{"compound": "ordered In0.5Ga0.5Te0.5S2.5", "space_group": "P1", "method": "PBEsol", "remark": "doubtful: it relaxed to a cell whose proportions differ from the given one's by over 8%", "energy of formation [eV per atom]": -0.32}
{"compound": "Ag2RhCl6", "space_group": "R-3", "system": "sheet, 1 layer", "method": "r2SCAN+D3(BJ)-ATM+SOC", "work function [eV]": 6.98}
{"compound": "PtNi6AgAl8", "space_group": "Cmmm", "system": "neutral Ni vacancy (site 3 of 3), 32-atom cell", "method": "r2SCAN", "density of states within about 0.4 eV of the Fermi level [states/eV per atom]": 0.360}
{"compound": "Ge3Sb2SeTe5", "space_group": "Cm", "system": "neutral antisite germanium on the tellurium sublattice (Ge_Te) (site 1 of 5), 33-atom cell, μ_i = μ_i(pure element)", "method": "rVV10", "defect formation energy [eV]": 0.91}
{"compound": "(11-20)-oriented Hf2PbC surface", "space_group": "P6_3/mmc", "system": "6.7 Å thick layer", "method": "HSE06", "work function [eV]": 3.52}
{"compound": "SnGePbSi5", "space_group": "Cm", "system": "neutral Sn vacancy, 32-atom cell", "method": "PBEsol", "density of states within about 0.4 eV of the Fermi level [states/eV per atom]": 0.270}
{"compound": "AgCu2", "space_group": "I4/mmm", "system": "neutral Ag vacancy, 27-atom cell, Cu-rich", "method": "AM05", "remark": "doubtful: it includes the strain energy of another functional's geometry", "defect formation energy [eV]": 1.32}
{"compound": "ordered Cs0.75Rb0.25BrF", "space_group": "Amm2", "method": "PBEsol", "energy of formation [eV per atom]": -1.90}